Computed values

We ran r2SCAN+rVV10 with independent particles and HSE06's gap, at long wavelengths on K$_2$CuGaP$_2$ in Pnma, orthorhombic and found that its long-wave birefringence by independent particles is 1.039 and its long-wave refractive index by independent particles is 2.90. When Be4SbI5 in Pmm2 is calculated with r2SCAN+rVV10 with independent particles and HSE06's gap, at long wavelengths, the long-wave birefringence by independent particles is 0.024 and the long-wave refractive index by independent particles is 2.29. When Na$_5$As$_2$H in Cmc2$_1$, orthorhombic is calculated with r2SCAN with independent particles and r2SCAN's gap, at long wavelengths, the long-wave birefringence by independent particles is 0.120 and the long-wave refractive index by independent particles is 2.47. When In3Ta3O6(BO3)2 in P-62m is calculated with r2SCAN+rVV10 with independent particles and HSE06's gap, at long wavelengths, the long-wave birefringence by independent particles is 0.031 and the long-wave refractive index by independent particles is 2.28. We ran r2SCAN with independent particles and HSE06's gap, at long wavelengths on SnWO$_4$ in P2$_1$/c, monoclinic and found that its long-wave birefringence by independent particles is 0.132 and its long-wave refractive index by independent particles is 2.32. We ran r2SCAN with independent particles and HSE06's gap, at long wavelengths on barium tin tetrafluoride (BaSnF4) in P4/nmm, No. 129 and found that its long-wave birefringence by independent particles is 0.064 and its long-wave refractive index by independent particles is 1.74. We ran r2SCAN with independent particles and HSE06's gap, at long wavelengths on KWSbO6 in Imma and found that its long-wave birefringence by independent particles is 0.062 and its long-wave refractive index by independent particles is 1.97. When Mg$_2$ZnBN$_3$ in R3m, rhombohedral is calculated with r2SCAN+rVV10 with independent particles and HSE06's gap, at long wavelengths, the long-wave birefringence by independent particles is 0.049 and the long-wave refractive index by independent particles is 2.05. When Ga$_2$Te$_3$ in Cc, monoclinic is calculated with r2SCAN with independent particles and HSE06's gap, at long wavelengths, the long-wave birefringence by independent particles is 0.080 and the long-wave refractive index by independent particles is 3.06. When Ba$_2$ZrSnO$_6$ in Fm$\bar{3}$m, cubic is calculated with r2SCAN with independent particles and G0W0's gap, at long wavelengths, the long-wave birefringence by independent particles is 0.000 and the long-wave refractive index by independent particles is 1.95. When LaSi$_2$P$_6$ in Cmc2$_1$, orthorhombic is calculated with r2SCAN+rVV10 with independent particles and HSE06's gap, at long wavelengths, the long-wave birefringence by independent particles is 0.165 and the long-wave refractive index by independent particles is 3.30. When B$_4$P$_4$N$_4$Se$_3$ in C2/m, monoclinic is calculated with r2SCAN with independent particles and HSE06's gap, at long wavelengths, the long-wave birefringence by independent particles is 0.091 and the long-wave refractive index by independent particles is 2.10. When Sn$_6$SiO$_8$ in F$\bar{4}$3m, cubic is calculated with r2SCAN+rVV10 with independent particles and HSE06's gap, at long wavelengths, the long-wave birefringence by independent particles is 0.000 and the long-wave refractive index by independent particles is 2.26. We ran r2SCAN+rVV10 with independent particles and HSE06's gap, at long wavelengths on Ca$_3$SbP in Pm$\bar{3}$m, cubic and found that its long-wave birefringence by independent particles is 0.000 and its long-wave refractive index by independent particles is 3.11. We ran r2SCAN+rVV10 with independent particles and r2SCAN+rVV10's gap, at long wavelengths on KSnAs in P6$_3$mc, hexagonal and found that its long-wave birefringence by independent particles is 0.391 and its long-wave refractive index by independent particles is 3.10. When MgTi$_5$As$_2$O$_{16}$ in Cmmm, orthorhombic is calculated with r2SCAN with independent particles and HSE06's gap, at long wavelengths, the long-wave birefringence by independent particles is 0.203 and the long-wave refractive index by independent particles is 2.26.